Simulation summary

(0001)-oriented MAX-phase niobium gallium carbide surface by DFT-r2SCAN (remark: on the Nb side of (0001), next to Nb) → barrier to splitting adsorbed N2 in r2SCAN 0.84 eV, energy of N2's fragments side by side in r2SCAN -4.93 eV
CuIn₅Te₈ (space group #5) by DFT-r2SCAN → net moment 0.00 μB/atom